GeSi3 (P-4m2), N on Ge's site; HSE06; zero-phonon line for electron capture in charge state +1: 0.63 eV; Franck-Condon shift dFC for capture of an electron by a center of charge +1: 0.44 eV; average phonon energy for electron capture in charge state +1: 13 meV; HR factor S, lower limit (e⁻ capture, charge state +1): 34.6; classical barrier for electron capture by multiphonon emission at a center of charge +1: 0.02 eV
scheelite LuNbO4 (I41/a), interstitial Nb; r²SCAN with HSE06 band edges (remark: further charges may be stable); zero-phonon line for hole capture in charge state +4: 3.14 eV; structural relaxation energy after a defect of charge +4 captures a hole: 1.20 eV; avg. phonon energy (h⁺ capture at q = +4): 60 meV; emission peak energy for radiative hole capture in charge state +4: 1.94 eV; photoluminescence linewidth at room temperature for recombination of a valence-band hole with the defect in charge state +4: 0.69 eV
2H-tungsten disulfide (P63/mmc, no. 194), As atom occupying a W lattice site; DD-RSH-CAM (remark: further charges may be stable); zero-phonon line for electron capture in charge state 0: 1.25 eV; Franck-Condon shift dFC for capture of an electron by a center of charge 0: 0.03 eV; emission maximum assuming radiative electron capture by a center of charge 0: 1.22 eV; emission linewidth at room temperature for electron capture by the 0 charge state: 0.10 eV
beta-potassium borohydride, B self-interstitial; r²SCAN with HSE06 band edges (remark: further charges may be stable); zero-phonon line for hole capture in charge state 0: 4.04 eV; structural relaxation energy after a defect of charge 0 captures a hole: 3.05 eV
silver hexafluorotitanate (P42/mnm, no. 136), Nb atom occupying a Ti lattice site; r²SCAN with HSE06 band edges (remark: further charges may be stable); zero-phonon line for hole capture in charge state 0: 3.01 eV; crossing-point barrier for nonradiative multiphonon hole capture by the center in charge state 0: 1.13 eV; emission peak energy for radiative hole capture in charge state 0: 2.07 eV
tungsten trioxide (P21/c, no. 14), As atom occupying a W lattice site; r²SCAN with HSE06 band edges; zero-phonon line for electron capture in charge state 0: 1.93 eV
Ba2NbO6Tm (Fm-3m, no. 225), W atom occupying a Nb lattice site; r²SCAN with HSE06 band edges (remark: further charges may be stable); zero-phonon line for hole capture in charge state 0: 3.57 eV; structural relaxation energy after a defect of charge 0 captures a hole: 0.90 eV; avg. phonon energy (h⁺ capture at q = 0): 83 meV; S (Huang–Rhys, lower bound) for h⁺ capture at q = 0: 10.8; crossing-point barrier for nonradiative multiphonon hole capture by the center in charge state 0: 1.98 eV; emission peak energy for radiative hole capture in charge state 0: 2.67 eV
Zr5Ti7O24 (Pc), V on Zr's site, site 2a at 0 0.08 0; r²SCAN with HSE06 band edges (remark: further charges may be stable; Its formation energy is below zero at every Fermi level, so either the crystal takes up this defect in bulk, or a competing phase that would limit it isn't listed); zero-phonon line for hole capture in charge state 0: 2.88 eV
α-zirconium tungstate, antisite W on the Zr sublattice; r²SCAN with HSE06 band edges (remark: further charges may be stable); zero-phonon line for hole capture in charge state +1: 3.09 eV; structural relaxation energy after a defect of charge +1 captures a hole: 0.70 eV; avg. phonon energy (h⁺ capture at q = +1): 108 meV; crossing-point barrier for nonradiative multiphonon hole capture by the center in charge state +1: 2.06 eV; emission peak energy for radiative hole capture in charge state +1: 2.39 eV; photoluminescence linewidth at room temperature for recombination of a valence-band hole with the defect in charge state +1: 0.66 eV
M-type lutetium tantalate, O self-interstitial; r²SCAN with HSE06 band edges (remark: further charges may be stable); zero-phonon line for hole capture in charge state -1: 2.88 eV; structural relaxation energy after a defect of charge -1 captures a hole: 1.94 eV; avg. phonon energy (h⁺ capture at q = -1): 29 meV; S (Huang–Rhys, lower bound) for h⁺ capture at q = -1: 65.9; crossing-point barrier for nonradiative multiphonon hole capture by the center in charge state -1: 0.11 eV; emission peak energy for radiative hole capture in charge state -1: 0.93 eV
BiO8P2Y (I-4m2, no. 119), vanadium atom occupying an Y lattice site; r²SCAN with HSE06 band edges (remark: further charges may be stable); zero-phonon line for electron capture in charge state 0: 3.26 eV; Franck-Condon shift dFC for capture of an electron by a center of charge 0: 1.35 eV; average phonon energy for electron capture in charge state 0: 63 meV; HR factor S, lower limit (e⁻ capture, charge state 0): 21.4; classical barrier for electron capture by multiphonon emission at a center of charge 0: 0.67 eV; emission maximum assuming radiative electron capture by a center of charge 0: 1.91 eV
Si2(CN2)N2 (Aea2), Co on C's site; r²SCAN with HSE06 band edges; zero-phonon line for hole capture in charge state -1: 3.11 eV; structural relaxation energy after a defect of charge -1 captures a hole: 1.06 eV; avg. phonon energy (h⁺ capture at q = -1): 55 meV; emission peak energy for radiative hole capture in charge state -1: 2.05 eV; photoluminescence linewidth at room temperature for recombination of a valence-band hole with the defect in charge state -1: 0.64 eV
Ba3O4Sr (Cmmm, no. 65), vanadium atom occupying a Sr lattice site; r²SCAN with HSE06 band edges (remark: further charges may be stable); zero-phonon line for hole capture in charge state +2: 2.30 eV; structural relaxation energy after a defect of charge +2 captures a hole: 1.11 eV; avg. phonon energy (h⁺ capture at q = +2): 63 meV; S (Huang–Rhys, lower bound) for h⁺ capture at q = +2: 17.6; crossing-point barrier for nonradiative multiphonon hole capture by the center in charge state +2: 0.32 eV; emission peak energy for radiative hole capture in charge state +2: 1.19 eV
zinc oxide (P63mc, no. 186), C atom occupying an O lattice site, site 2b at 1/3 2/3 0.96; r²SCAN with HSE06 band edges; zero-phonon line for hole capture in charge state 0: 1.36 eV
low carnegieite (AlNaO4Si), vanadium atom occupying an Al lattice site, site 4a at 0.22 0.55 -0.0; r²SCAN with HSE06 band edges; zero-phonon line for hole capture in charge state 0: 3.31 eV; structural relaxation energy after a defect of charge 0 captures a hole: 1.31 eV; avg. phonon energy (h⁺ capture at q = 0): 96 meV; S (Huang–Rhys, lower bound) for h⁺ capture at q = 0: 13.6; crossing-point barrier for nonradiative multiphonon hole capture by the center in charge state 0: 0.77 eV; emission peak energy for radiative hole capture in charge state 0: 2.00 eV
monoclinic Ba2BiO6Sb, W atom occupying a Sb lattice site; r²SCAN with HSE06 band edges (remark: further charges may be stable); zero-phonon line for hole capture in charge state 0: 2.22 eV; structural relaxation energy after a defect of charge 0 captures a hole: 0.86 eV; avg. phonon energy (h⁺ capture at q = 0): 78 meV; S (Huang–Rhys, lower bound) for h⁺ capture at q = 0: 11.0; crossing-point barrier for nonradiative multiphonon hole capture by the center in charge state 0: 0.54 eV; emission peak energy for radiative hole capture in charge state 0: 1.36 eV
ferroelectric orthorhombic zirconia, Ru atom occupying a Zr lattice site; HSE06 (remark: further charges may be stable); zero-phonon line for electron capture in charge state 0: 2.87 eV; Franck-Condon shift dFC for capture of an electron by a center of charge 0: 1.01 eV; average phonon energy for electron capture in charge state 0: 71 meV; emission maximum assuming radiative electron capture by a center of charge 0: 1.86 eV; emission linewidth at room temperature for electron capture by the 0 charge state: 0.67 eV
Ag2O11Ta4 (R-3c, no. 167), W atom occupying a Ta lattice site, site 6b at 0 0 0; r²SCAN with HSE06 band edges; zero-phonon line for hole capture in charge state 0: 3.33 eV; structural relaxation energy after a defect of charge 0 captures a hole: 0.71 eV; avg. phonon energy (h⁺ capture at q = 0): 87 meV; emission peak energy for radiative hole capture in charge state 0: 2.62 eV; photoluminescence linewidth at room temperature for recombination of a valence-band hole with the defect in charge state 0: 0.61 eV
silicon-I, interstitial As atom; HSE06; zero-phonon line for electron capture in charge state +1: 0.67 eV; Franck-Condon shift dFC for capture of an electron by a center of charge +1: 0.19 eV; average phonon energy for electron capture in charge state +1: 30 meV; emission maximum assuming radiative electron capture by a center of charge +1: 0.48 eV; emission linewidth at room temperature for electron capture by the +1 charge state: 0.24 eV
monazite-type BiPO4 (P21/c), Fe on Bi's site; r²SCAN with HSE06 band edges; zero-phonon line for hole capture in charge state -1: 2.71 eV; structural relaxation energy after a defect of charge -1 captures a hole: 1.00 eV; avg. phonon energy (h⁺ capture at q = -1): 68 meV; S (Huang–Rhys, lower bound) for h⁺ capture at q = -1: 14.7; crossing-point barrier for nonradiative multiphonon hole capture by the center in charge state -1: 0.73 eV; emission peak energy for radiative hole capture in charge state -1: 1.71 eV
octalithium plumbate (R-3, no. 148), Pb self-interstitial; r²SCAN with HSE06 band edges; zero-phonon line for electron capture in charge state +4: 2.35 eV; Franck-Condon shift dFC for capture of an electron by a center of charge +4: 1.15 eV; average phonon energy for electron capture in charge state +4: 47 meV; HR factor S, lower limit (e⁻ capture, charge state +4): 24.6; classical barrier for electron capture by multiphonon emission at a center of charge +4: 0.31 eV; emission maximum assuming radiative electron capture by a center of charge +4: 1.20 eV
3C-silicon carbide, vanadium atom occupying a Si lattice site; DD-RSH-CAM (remark: further charges may be stable); zero-phonon line for hole capture in charge state 0: 1.12 eV; structural relaxation energy after a defect of charge 0 captures a hole: 0.37 eV; avg. phonon energy (h⁺ capture at q = 0): 92 meV; S (Huang–Rhys, lower bound) for h⁺ capture at q = 0: 4.0; crossing-point barrier for nonradiative multiphonon hole capture by the center in charge state 0: 0.38 eV; emission peak energy for radiative hole capture in charge state 0: 0.75 eV
zincblende gallium arsenide (F-43m, no. 216), interstitial Ta atom; HSE06; zero-phonon line for hole capture in charge state +1: 0.89 eV; structural relaxation energy after a defect of charge +1 captures a hole: 0.22 eV; avg. phonon energy (h⁺ capture at q = +1): 23 meV; emission peak energy for radiative hole capture in charge state +1: 0.67 eV; photoluminescence linewidth at room temperature for recombination of a valence-band hole with the defect in charge state +1: 0.26 eV
barium pentatitanate (P21/c, no. 14), Mn atom occupying a Ti lattice site, site 4e at 0.49 0.17 0.07; HSE06 (remark: further charges may be stable); zero-phonon line for hole capture in charge state -1: 2.54 eV; structural relaxation energy after a defect of charge -1 captures a hole: 1.33 eV; avg. phonon energy (h⁺ capture at q = -1): 70 meV; S (Huang–Rhys, lower bound) for h⁺ capture at q = -1: 18.9; crossing-point barrier for nonradiative multiphonon hole capture by the center in charge state -1: 0.27 eV; emission peak energy for radiative hole capture in charge state -1: 1.20 eV
lithium hafnate (C2/c, no. 15), Nb atom occupying a Hf lattice site; r²SCAN with HSE06 band edges; zero-phonon line for hole capture in charge state 0: 4.43 eV; structural relaxation energy after a defect of charge 0 captures a hole: 1.12 eV; avg. phonon energy (h⁺ capture at q = 0): 84 meV; S (Huang–Rhys, lower bound) for h⁺ capture at q = 0: 13.4; crossing-point barrier for nonradiative multiphonon hole capture by the center in charge state 0: 2.44 eV; emission peak energy for radiative hole capture in charge state 0: 3.31 eV
LiSTl (P4/nmm, no. 129), N atom occupying a S lattice site; r²SCAN+rVV10 with HSE06 band edges; zero-phonon line for electron capture in charge state 0: 0.83 eV; Franck-Condon shift dFC for capture of an electron by a center of charge 0: 0.43 eV; average phonon energy for electron capture in charge state 0: 35 meV; HR factor S, lower limit (e⁻ capture, charge state 0): 12.1; classical barrier for electron capture by multiphonon emission at a center of charge 0: 0.09 eV; emission maximum assuming radiative electron capture by a center of charge 0: 0.40 eV
magnesium niobate (Pbcn, no. 60), antisite Mg on the Nb sublattice; r²SCAN with HSE06 band edges (remark: further charges may be stable); zero-phonon line for hole capture in charge state -3: 2.66 eV
ZB indium phosphide, Cu atom occupying an In lattice site; HSE06 (remark: further charges may be stable); zero-phonon line for hole capture in charge state -2: 0.71 eV
SrHfO3 (Pnma), Nb on Hf's site; r²SCAN with HSE06 band edges (remark: further charges may be stable); zero-phonon line for hole capture in charge state 0: 4.49 eV; structural relaxation energy after a defect of charge 0 captures a hole: 1.04 eV; avg. phonon energy (h⁺ capture at q = 0): 83 meV; emission peak energy for radiative hole capture in charge state 0: 3.44 eV; photoluminescence linewidth at room temperature for recombination of a valence-band hole with the defect in charge state 0: 0.72 eV
O7STe2 (Pmn21, no. 31), vanadium atom occupying a Te lattice site; r²SCAN+rVV10 with HSE06 band edges (remark: further charges may be stable); zero-phonon line for hole capture in charge state -1: 2.49 eV; structural relaxation energy after a defect of charge -1 captures a hole: 1.04 eV; avg. phonon energy (h⁺ capture at q = -1): 76 meV; emission peak energy for radiative hole capture in charge state -1: 1.44 eV; photoluminescence linewidth at room temperature for recombination of a valence-band hole with the defect in charge state -1: 0.70 eV
BeS5Zn4 (I-4m2, no. 119), Zn self-interstitial; r²SCAN with HSE06 band edges (remark: further charges may be stable); zero-phonon line for hole capture in charge state 0: 2.52 eV; structural relaxation energy after a defect of charge 0 captures a hole: 1.02 eV; avg. phonon energy (h⁺ capture at q = 0): 35 meV; crossing-point barrier for nonradiative multiphonon hole capture by the center in charge state 0: 0.55 eV; emission peak energy for radiative hole capture in charge state 0: 1.50 eV; photoluminescence linewidth at room temperature for recombination of a valence-band hole with the defect in charge state 0: 0.58 eV
scandium niobate (Pnc2, no. 30), O self-interstitial; r²SCAN with HSE06 band edges; zero-phonon line for electron capture in charge state -1: 2.82 eV; Franck-Condon shift dFC for capture of an electron by a center of charge -1: 1.80 eV; average phonon energy for electron capture in charge state -1: 59 meV; HR factor S, lower limit (e⁻ capture, charge state -1): 30.6; classical barrier for electron capture by multiphonon emission at a center of charge -1: 0.14 eV; emission maximum assuming radiative electron capture by a center of charge -1: 1.01 eV